crystal, space group, functional, result
Cu4CsSe3, "P4/mmm, no. 123", r²SCAN, density 6.14 g/cm³; energy above competing phases 20 meV/atom; cohesive energy 3.44 eV/atom; states at Fermi level 0.46 per eV per atom
grossular (Al2Ca3Si3O12), -, r2SCANh, calculated band gap 6.85 eV